Computed values

Hf4Zr3N (C2)
functional: r2SCAN meta-GGA
mean atomic volume: 20.2 A^3/atom

SrZr2N2S2 (R-3m)
functional: r2SCAN meta-GGA
K_0: 117 GPa

Bi2IrTe5 (C2/m)
functional: r2SCAN+rVV10
mean atomic volume: 30.6 A^3/atom

(1 0 0) ordered AuGa1.5Al0.5 surface (P4/nmm)
functional: r2SCAN meta-GGA
surface energy per unit area: 0.98 J/m^2

Hf2S5 (P21/m)
functional: r2SCAN+rVV10
calculated bandgap: 1.35 eV

Sr2GaRu2VO10 (P1)
functional: r2SCAN meta-GGA
largest atom-resolved magnetic moment: 0.83 Bohr magnetons
magnetic polarization J: 0.00 T
ferromagnetic stabilization energy relative to the lowest competing magnetic order: -148.2 meV per magnetic atom

CsFeO2 (Cc)
functional: r2SCAN+U
mean atomic volume: 18.5 A^3/atom

Co3SnSi (Pmmm)
functional: r2SCAN meta-GGA
mean atomic volume: 12.9 A^3/atom

CeMoO3 (Pnma)
functional: r2SCAN+U
calculated bandgap: 1.69 eV

ReTe2Cl12 (P-1)
functional: r2SCAN+rVV10
largest atom-resolved magnetic moment: 1.75 Bohr magnetons
magnetic polarization J: 0.00 T
ferromagnetic stabilization energy relative to the lowest competing magnetic order: -9 meV per magnetic atom

Cu2ZnNiO5 (P2/m)
functional: r2SCAN+U
formation energy with respect to competing phases: 28 meV/atom
total DOS at the Fermi energy: 0.07 per eV per atom

(2-1-11) Be6Al2O9 surface (P-31m)
functional: r2SCAN meta-GGA
surface energy per unit area: 1.78 J/m^2

Mn5SiO12 (Cmmm)
functional: r2SCAN+U
mean atomic volume: 9.0 A^3/atom

CoIr2O4 (Fd-3m)
functional: r2SCAN+U
mean atomic volume: 11.5 A^3/atom

Lu2FeRuC2 (Pmmm)
functional: r2SCAN meta-GGA
calculated bandgap: 0.00 eV

pyrochlore sodium antimonate
functional: r2SCAN meta-GGA
net magnetization: 0.00 Bohr magnetons per atom